DFT results

| Compound | Symmetry | System | Functional | Remark | Result |
|---|---|---|---|---|---|
| CsH₂N | - | film, in (110) orientation,, about 10 Å thick (on the ordered crystal's own axes) | optB88-vdW | - | calculated minimum direct band gap 2.167 eV |
| Ta₃WS₆Te₂ | P1 | P dopant on a S site (P_S) (next to 2 Ta and 1 W), 1 in 24 | HSE06+D3(BJ) | doubtful: the cells may differ in a second way, such as a distortion that only some of them made, so their differences needn't come from the stated change | substitutional energy 2.12 eV |
| CrFe2Al | P4/mmm | neutral Al-on-Cr antisite, 32-atom cell | PBEsol+DMFT | - | max. long-lived d moment (PM state) 0.598 μ_B; maximum instantaneous local moment of a d shell 2.065 μ_B |
| (110) Cd₄SnS₅ surface | I4/mmm | 10.9 Å film | SOGGA | - | electronic DOS in a window of about ±0.2 eV centered on the Fermi energy 0.096 states/eV per atom |
| A15 Ta₃Sn | - | vanadium dopant on a Sn site, 1 in 8 | HSE12s | - | electronic DOS in a window of about ±0.4 eV centered on the Fermi energy 0.761 states/eV per atom |
| Rb2NaCuF6 | Fm-3m | - | SevenNet-l3i5 (machine-learned potential) | - | cell volume per atom 15.5 Å³ per atom |
| PdV₂Te₆ | C2/m | nanosheet, 2 layers | r2SCAN+D3(BJ) | - | magnetic moment per atom 0.35 μB/atom |
| (010) Sr₂CaP₄ surface | Fdd2 | 4.3 Å film | SCAN | doubtful: it includes the strain energy of another functional's geometry | surface energy per unit area 0.60 J/m2 |
| Cu₂CdGeTe₄ | I4̄2m | Zn dopant on a Cu site (Zn_Cu), 1 in 8 | HSE | doubtful | calculated largest energy gap near the Fermi level 0.550 eV |
| (100) CaPdAgSi₂ surface | I4̄m2 | 10.5 Å film | HSEsol | doubtful: it includes the strain energy of another functional's geometry | surface energy per unit area 1.24 J/m2 |
| Pd₂AsTe | P6̄m2 | - | PET-MAD-S 1.6 (machine-learned potential) | doubtful: it relaxed to a cell whose proportions differ from the given one's by over 8% | cell volume per atom 19.8 Å³ per atom |
| IrPt₃ | P4/nmm | - | HSE | doubtful: it includes the strain energy of another functional's geometry | formation energy 0.01 eV/atom |
| ordered MgSn₀.₅Si₀.₅As₂ | I4̄ | In dopant on a Mg site (In_Mg) (site 2 of 2), 1 in 10 | HSE | - | calculated largest energy gap near the Fermi level 1.595 eV; calculated E_gap (HOMO-LUMO) 0.000 eV |
| ScPt₂Zn | P4/mmm | - | HSEsol | - | electronic DOS in a window of about ±0.2 eV centered on the Fermi energy 0.195 states/eV per atom; ⟨v_F⟩ 10.24 10⁵ m/s |
| lithium tetraselenophosphate | Pmn2₁ | - | GGA-PBEsol | - | calculated band gap 1.83 eV |
| ordered Zr₅Zn₀.₅Cd₀.₅Pb₃ | P3̄1m | - | PET-MAD-S 1.6 (machine-learned potential) | - | cell volume per atom 22.5 Å³ per atom |